{"formula": "Ca-La compound Ca5La", "sg": "P-6m2, No. 187", "xc": "derived from the RPA on formation and cohesion (on r2SCAN's orbitals)", "compound formation energy per calcium atom in the random phase approximation [eV]": 0.04}